DFT results

Within ωB97M-V with measured sublimation enthalpies, the reaction Ru(C2H5)Cp(CO)2(g) + CH3OH(g) → Ru(s) + 7/2 C2H4(g) + 3 CO(g) (remark: this method missed its lab check) is found to have a reaction enthalpy at 298 K of 2.42 eV. Within TASK on r2SCAN geometries, SiGe (F-43m) with N on 0.926% of the Si sites (2.2×10²⁰ cm⁻³) (ordered alloy, periodic array of neutral dopants, at the undoped r2SCAN lattice, no spin-orbit coupling) (remark: not checked against measurements; other states lie between the host-like edges) is found to have a calculated lowest unoccupied minus highest occupied band energy in the doped supercell over the k-point set of 0.031 eV. the reaction Al(CH3CH(CH2)CH3)(N(CH3)2)* → Al(N(CH3)2)* + CH3CH(CH2)CH3* on Al-terminated γ-TiAl(110) was studied in rev-vdW-DF2, where its Al-C bond length in the transition state (breaking bond) equals 2.75 angstrom, its magnitude of the TS imaginary frequency with the slab atoms held fixed equals 70 1/cm, its net QTAIM charge on the adsorbate in the transition state equals -1.19 e and its ZPE correction to E_a,fwd equals -0.03 eV. Within r2SCAN+rVV10, the reaction ZnEt2 → C4H9Zn* + H* (by C-H scission, on the surface's metal atoms; ZnEt2 = diethylzinc) on bare TiN(100) (1.16 nm² cell) is found to have a Bader partial charge on the reacting Ti atom in the transition-state structure of 1.90 e, a Bader partial charge on the reacting C atom in the transition-state structure of -0.61 e and a Bader partial charge on the reacting H atom in the transition-state structure of -0.27 e. Within ωB97M-V without VV10//ωB97X-D3(BJ), gaseous [LiBr]2 (name: lithium bromide dimer) is found to have a dipole moment of 0.01 D. Within r2SCAN+rVV10, a Si atom (in ClSi; bonded to Cl, and to 3 Si of the surface) of reacted SiCl2 (split into ClSi (on Si) and Cl (on Si)) on pristine p(2×2)-reconstructed Si(100) with buckled dimers (coverage 0.85 per nm²) (remark: other products may be lower) is found to have a d_Si-Cl of 2.07 angstrom, a shortest bond length Si-Si (to the surface) of 2.34 Å, a longest bond length Si-Si (to the surface) of 2.59 Å and a vertical offset Δz from the highest non-H atom of the pre-adsorption surface of 0.9 angstrom. Within PBE0-D3(BJ)//ωB97X-D3(BJ), the gas-phase dissociative electron attachment e⁻ + CH2FCHF2 → CHF2CH2 + F⁻ (parent molecule: 1,1,2-trifluoroethane) (remark: not checked against measurements) is found to have a minimum energy thermochemically required for the reaction at 0 K of 1.40 eV. the gas-phase reaction MoO2(acac)2 → MoO2(acac) + acac (acac: acetylacetonato) was studied in PBE0-D3(BJ), where its shortest Mo–O bond distance to the departing ligand in the reactant equals 2.001 angstrom, its d_max(Mo-O) to the leaving ligand in the reactant equals 2.218 angstrom, its total Mayer-Wiberg bond order to the leaving ligand equals 0.79, its QTAIM charge of the leaving ligand in the reactant equals -0.60 e and its electronic dissociation energy with fragments kept at their geometries in the reactant equals 463 kJ mol⁻¹. A surface Al atom (bonded to 6 Ru and 4 Al, and to Si of the adsorbate; 0.1 Å below the adsorbate-free surface's top heavy atom) beside reacted SiMeCl3 (split into CH3Si (on Al and Ru) and 3 × Cl (on Al and Ru)) on clean (110)-oriented RuAl surface (coverage 1.00 per nm²) was studied in r2SCAN ΔSCF on r2SCAN+rVV10 geometries (remark: its lab check passed, but had no case like this; its calibration, in a metal, may not carry over; other products may be lower), where its E_B(Al 2p3/2) (E_F = 0, calibrated to one experimental line) equals 71.94 eV. a stack of SiO2 on the polar faces of 4H-SiC (model 2) (interface 1, the Si face, (0001), of 4H-SiC against SiO2) was studied in r2SCAN (remark: one small model of the interface; the same calculation in HSE06 missed its lab check), where its valence band offset (VBM of 4H-SiC less that of amorphous SiO2) equals 1.83 eV and its conduction band offset (CBM of amorphous SiO2 less that of 4H-SiC) equals 1.93 eV. the SiHF₂-H + CH3CO3H reaction (Si–H oxidation, aqueous) (3 further explicit waters, etchant at 1 mol/L, multistep oxidation) was studied in ωB97M-V/SMD//B3LYP-D4 (remark: this method missed its lab check; the change with temperature is unreliable), where its free energy of activation ΔG_act (80 °C, max. rise from reactants or any prior minimum) equals 88.9 kJ mol⁻¹ and its log10 of the pseudo-first-order Eyring rate constant per bond in s⁻¹ at 80 °C and 1 mol/L etchant equals -0.3. Within PBE0-D3(BJ)//ωB97X-D3(BJ), the loss of Cl⁻ from TaClBr₃ on gas-phase electron attachment to leave neutral TaBr₃ (remark: not checked against measurements; a ground state's spin is unsure) is found to have a minimum energy thermochemically required for the reaction at 0 K of 0.96 eV.